First-principles data

Q: What does MS2 give for TiGeO4 (Pmn21) (remark: doubtful: it includes the strain energy of another functional's geometry)?
A: The formation energy is -2.5 eV per atom.

Task: estimate the WC result for ScInGa₂O₆ (R3).
Answer: volume 11 Å³ per atom